First-principles data

Be at an Cu site in a-Cu₅₀Ta₅₀, sample mean, one value per site by r2SCAN meta-GGA (remark: a learned potential made the glass) → local moment on the Be atom 0 μB, distance from Be to its nearest neighbor 2.27 Å
V₂AlC in P6₃/mmc, #194, Beᵢ by r2SCAN meta-GGA → atomic magnetic moment of beryllium 0 μB, trace of the relaxation volume tensor 6.4 Å3, d_min(Be-Al) 2.10 Å, d_min(Be-V) 2.65 Å